{"formula": "MgCd3Te4", "sg": "R3m", "case": "In substituting for Cd (site 2 of 3), 1 in 12", "xc": "PW91", "remark": "doubtful: it includes the strain energy of another functional's geometry", "substitution energy E_sub [eV]": 0.8}
{"formula": "W4SeTe7", "sg": "P3m1", "case": "Sb substituting for W (site 2 of 4), 1 in 12", "xc": "rev-vdW-DF2", "substitution energy E_sub [eV]": 2.5}
{"formula": "defect chalcopyrite ZnGa2S4", "sg": "I-4", "case": "Zn-site Al (Al(Zn)), 1/5 substitution", "xc": "LDA", "remark": "doubtful: it includes the strain energy of another functional's geometry", "substitution energy E_sub [eV]": 0.8}
{"formula": "CoCuSi4", "sg": "R-3m", "case": "Ni substituting for Co, 1 in 4", "xc": "PW91", "remark": "doubtful: it includes the strain energy of another functional's geometry", "substitution energy E_sub [eV]": 0.5}